formula  method  remark  result
TaN(100) (Fm-3m) with a NiAl(110) (Pm-3m) overlayer  r²SCAN+rVV10  -  interface separation energy 2.35 J/m^2; minimum atom–atom distance between film and substrate 2.07 Å; Φ(NiAl) − Φ(TaN) 1.73 eV
HfMo2(100) (Fd-3m) with a PtSi(100) (Pnma) overlayer  r²SCAN+rVV10  -  interface separation energy 4.61 J/m^2; minimum atom–atom distance between film and substrate 2.49 Å; Φ(PtSi) − Φ(HfMo2) 1.26 eV
Cu2S(101) (P43212) with an Al(100) (Fm-3m) overlayer  r²SCAN+rVV10  this method failed a lab check: work of separation  interface separation energy 1.73 J/m^2
Pm-3m ScPd3(100) on I-42d CuBS2(110)  r²SCAN+rVV10  this method failed a lab check: work of separation  interface separation energy 1.63 J/m^2
Fd-3m PrPt2(100) on P63/mmc Hf2S(0001)  r²SCAN+rVV10  -  interface separation energy 3.77 J/m^2; minimum atom–atom distance between film and substrate 2.55 Å; Φ(PrPt2) − Φ(Hf2S) -0.238 eV
HfSiO4(110) (I41/amd) with a Pd(100) (Fm-3m) overlayer  r²SCAN+rVV10  this method failed a lab check: work of separation  interface separation energy 1.07 J/m^2
P41212 TeO2(110) on R-3m RbHoO2(10-14)  r²SCAN+rVV10  -  interface separation energy 0.953 J/m^2; minimum atom–atom distance between film and substrate 1.94 Å; interface dipole potential 0.992 eV
Ag5SbS4(010) (Cmc21) with an YSi2(10-11) (P6/mmm) overlayer  r²SCAN+rVV10  this method failed a lab check: work of separation  interface separation energy 1.08 J/m^2
YIr2(110) (Fd-3m) with a PtSi(101) (Pnma) overlayer, fit 2  r²SCAN+rVV10  -  interface separation energy 4.16 J/m^2; minimum atom–atom distance between film and substrate 2.33 Å; Φ(PtSi) − Φ(YIr2) 0.545 eV
P-62m CaP(10-10) on Ibam SiSe2(110)  r²SCAN+rVV10  -  interface separation energy 0.479 J/m^2; minimum atom–atom distance between film and substrate 2.93 Å; interface dipole potential -0.779 eV
Ba2MgWO6(110) (Fm-3m) with a Ti2InN(0001) (P63/mmc) overlayer  r²SCAN+rVV10  this method failed a lab check: work of separation  interface separation energy 2.28 J/m^2
Au(111) (Fm-3m) with a TmMg(111) (Pm-3m) overlayer  r²SCAN+rVV10  -  interface separation energy 4.44 J/m^2; minimum atom–atom distance between film and substrate 2.56 Å; Φ(TmMg) − Φ(Au) -1.62 eV